Computed values

We ran DFT-PBEsol on BaH2 (Pnma) (-1.2% uniaxial strain along [100]) and found that its static dielectric constant ε_0 is 10.6.